formula	space group	method	result
Fe₅Mn	Amm2, no. 38	r2SCAN	total magnetic moment per atom 2.96 Bohr magnetons per atom
AlMo₃V₄ (113) surface	P4/mmm, no. 123	r2SCAN	work function 4.39 eV
Fe₂W Laves phase	-	r2SCAN	total magnetic moment per atom 1.73 Bohr magnetons per atom
GaInSeS₂	R3m, no. 160	HSE06	computed direct band gap 0.96 eV; computed Eg (with SOC) 0.79 eV
Ni₄CaP₃	P4/mmm, no. 123	r2SCAN	B0 146 GPa
In₂SiS₃	P1̄, no. 2	HSE06	computed direct band gap 2.36 eV; mass density 3.48 g/cm^3; ΔE vs. competing phases 76 meV/atom
chalcopyrite ZnGeSb₂ (110) surface	-	r2SCAN	ionization potential (IP) 4.74 eV
Y₃C₂	P3̄m1, no. 164	r2SCAN	ΔEf -0.42 eV/atom
Ni4Al	I4/m	r2SCAN	mean atomic volume 10.9 Å³/atom
YRh3	P63/mmc	r2SCAN	B0 181 GPa
CsCl-type AlRu (310) surface	-	r2SCAN	E_surf 2.71 J m-2
Ba2Ti6O13	C2/m	r2SCAN	highest magnetic moment on any atom 0.28 μB; net magnetization 0.00 T; magnetic energy difference ΔE = E_other − EFM (lowest-energy other order) -13 meV per magnetic atom